Simulation summary

AsH₃ on CH₃-passivated amorphous SiO₂ with 4.1 Si-bound CH₃ groups per square nanometre, coverage 0.69 per nm², intact | ωB97M-V//r²SCAN+rVV10 (remark: not checked against measurements; one small patch, and a learned potential made the glass) | adsorption energy (negative if bound) -0.33 eV
Si(100)-(2×1) with one Cl on each dimer atom and adsorbed N₂H₄, coverage 0.85 per nm², intact | r²SCAN+rVV10 (remark: not checked against measurements) | adsorption energy (negative if bound) -0.40 eV
aniline adsorbed on fluorinated α-Al2O3(0001), with 15.3 bridging F per nm², coverage 0.73 per nm², intact | HSE06-D3//r²SCAN+rVV10 (remark: not checked against measurements) | adsorption energy (negative if bound) -0.57 eV
TiF₄ on fluorinated monoclinic HfO₂(1̄11) with 18.3 F/nm², coverage 0.76 per nm², intact | RPBE-D3//r²SCAN+rVV10 (remark: not checked against measurements; the surface is metastable, as it has a lower form; a bond of the surface opens) | adsorption energy (negative if bound) -0.39 eV